La8MoO32PdTa6 (No. 1) | r2SCANh | volume: 14 Å³ per atom
Gd8O32Ta7W (No. 5) | r2SCAN meta-GGA | volume: 13 Å³ per atom
B3BrH12Na4 (No. 111) | r2SCAN+rVV10 | volume: 10 Å³ per atom
ordered InSb0.5P0.5 (No. 122) | r2SCAN+rVV10 | volume: 30 Å³ per atom
Hf3Se2S4 (C2/m) | r2SCAN meta-GGA | volume: 25 Å³ per atom
Au2Ga6Ti3Zn (No. 123) | r2SCAN+rVV10 | volume: 15 Å³ per atom
Ga2W (No. 139) | r2SCAN meta-GGA | volume: 15 Å³ per atom
Cu2Hg2Zn (No. 139) | r2SCAN meta-GGA | volume: 16 Å³ per atom